At the GGA-PBEsol level, Fe substituting for Mn in MnGaGe (P4/nmm) (1 in 8) shows a mean density of states in a window of roughly ±0.4 eV centred on EF of 0.561 states/eV per atom, a spin polarization near EF of -40.58 %, a net spin magnetization integrated over the cell of 11.48 μB and a maximum spin magnetic moment on a single atom of 1.907 μB.